Computed values

r2SCAN gives Ir-193 Mossbauer data on Cr1 Hf1 Ir2 in P4/mmm, No. 123 an Ir Mössbauer shift δ (w.r.t. Ir metal) of 0.90 mm/s.